WCrTe4 in P-6m2, neutral W-on-Te antisite (next to 3 Cr), 24-atom cell / rev-vdW-DF2 / average outward displacement of the defect's nearest neighbors 0.072 Å / largest host-atom relaxation distance 0.144 Å
SnZrGe2Si2N8 in Pm, neutral Zr-on-Si antisite (site 2 of 2), 28-atom cell / PBE / average outward displacement of the defect's nearest neighbors 0.228 Å / largest host-atom relaxation distance 0.418 Å
MgB2Si2 in P21/c, neutral vacancy on the Si sublattice, 30-atom cell / r2SCAN / average outward displacement of the defect's nearest neighbors 0.153 Å / largest host-atom relaxation distance 0.363 Å
InGaAl2N4 in Cm, neutral vacancy on the Ga sublattice (site 1 of 2), 32-atom cell / PBEsol / average outward displacement of the defect's nearest neighbors 0.184 Å / largest host-atom relaxation distance 0.319 Å
Be2TaVB2 in P-6m2, neutral Ta-on-Be antisite, 24-atom cell / PBEsol / average outward displacement of the defect's nearest neighbors 0.103 Å / largest host-atom relaxation distance 0.332 Å
WMoN2 in P63/mmc, neutral Mo-on-W antisite, 32-atom cell / PBEsol / average outward displacement of the defect's nearest neighbors 0.007 Å / largest host-atom relaxation distance 0.009 Å
2H-GeC, neutral vacancy on the C sublattice, 48-atom cell / PBE / average outward displacement of the defect's nearest neighbors -0.046 Å / largest host-atom relaxation distance 0.062 Å
PdNb2O3S3 in Cm, neutral vacancy on the O sublattice (site 2 of 3), 27-atom cell / r²SCAN+D3(BJ) / average outward displacement of the defect's nearest neighbors -0.031 Å / largest host-atom relaxation distance 0.307 Å
GeSi9 in R3m, neutral vacancy on the Si sublattice (site 5 of 9), 40-atom cell / PBEsol / average outward displacement of the defect's nearest neighbors -0.162 Å / largest host-atom relaxation distance 0.524 Å
Sr3Ga3Si2TaO14 in P321, neutral Ta-on-Ga antisite, 46-atom cell / PBEsol / average outward displacement of the defect's nearest neighbors 0.061 Å / largest host-atom relaxation distance 0.402 Å
Ta3W4 in R3, neutral W vacancy (site 2 of 2), 35-atom cell / r2SCAN / average outward displacement of the defect's nearest neighbors -0.058 Å / largest host-atom relaxation distance 0.142 Å
rock-salt AlN, neutral vacancy on the N sublattice, 32-atom cell / PBE / average outward displacement of the defect's nearest neighbors -0.001 Å / largest host-atom relaxation distance 0.005 Å